Calculated properties

MgZnIn [P-6m2] was studied in DFT (LDA), where its density of states within about 0.2 eV of the Fermi level equals 0.361 states/eV per atom and its mean Fermi velocity equals 12.28 10⁵ m/s.

Within BEEF-vdW, a (10-10)-oriented surface of Ca$_{6}$Pd$_{2}$Ge [P-62m] (13.4 Å thick film) is found to have a density of states within about 0.2 eV of the Fermi level of 0.822 states/eV per atom.

Within HSEsol, AuBi [P6$_{3}$/mmc] is found to have a density of states within about 0.2 eV of the Fermi level of 0.335 states/eV per atom and a mean Fermi velocity of 10.98 10⁵ m/s.

Within DFT-r2SCAN, Sr$_{2}$Ag$_{2}$In [C2/c] is found to have a density of states within about 0.2 eV of the Fermi level of 0.587 states/eV per atom.

BaMnFeP$_{2}$ [I-4m2] was studied in DFT-PBEsol, where its density of states within about 0.2 eV of the Fermi level equals 0.870 states/eV per atom, its spin polarisation near the Fermi level equals -42.18 %, its shear modulus (Hill average) equals 47.66 GPa, its Young's modulus (Hill average) equals 122.0 GPa, its elastic constant C11 equals 171.6 GPa and its elastic constant C12 equals 54.02 GPa.

A (0 0 1)-oriented surface of BaPd$_{4}$Ge$_{4}$ [I4/m] (4.8 Å thick film) was studied in WC, where its density of states within about 0.2 eV of the Fermi level equals 0.211 states/eV per atom.

Within MGGAC, Sr$_{2}$RhGa [R3m] is found to have a density of states within about 0.2 eV of the Fermi level of 0.672 states/eV per atom.

A (11-20)-oriented surface of Ti$_{2}$TaCu$_{6}$ [P6/mmm] (10.9 Å thick film) was studied in DFT-HSE06, where its density of states within about 0.2 eV of the Fermi level equals 0.499 states/eV per atom.

A (1 1 0)-oriented surface of TiNb [P4/mmm] (14.5 Å thick film) was studied in vdW-DF-cx, where its density of states within about 0.2 eV of the Fermi level equals 1.575 states/eV per atom.

A (1 1 0)-oriented surface of YSc$_{2}$Cu [Cmcm] (12.7 Å thick film) was studied in vdW-DF2, where its density of states within about 0.2 eV of the Fermi level equals 1.338 states/eV per atom.

Within r²SCAN+D3(BJ), a (0 0 1)-oriented surface of alpha-CV$_{2}$ (10.0 Å thick film) is found to have a density of states within about 0.2 eV of the Fermi level of 0.443 states/eV per atom.

Within DFT-r2SCAN, a slab model of the (10-10) surface of FePt$_{2}$ (~13 Å thick, outermost Fe replaced by Cr) is found to have a density of states within about 0.2 eV of the Fermi level of 0.820 states/eV per atom, a spin polarisation near the Fermi level of -4.64 % and a largest spin moment on one atom of 3.554 μB.